Calculations on orthorhombic SnHfS<sub>3</sub> (Pnma, No. 62) with r2SCAN yield a net magnetic moment μ of 0.00 μB per atom. With r2SCAN, we obtain for monoclinic CoMn<sub>5</sub>V<sub>4</sub> (P2/m, No. 10) a net magnetic moment μ of 0.00 μB per atom.